DFT (r2SCAN) predicts that monoclinic RbLuS2O8 (P2/c) (for T = 600 K) has a heat-capacity-weighted mean anharmonic linewidth relative to frequency (%) of 5.1.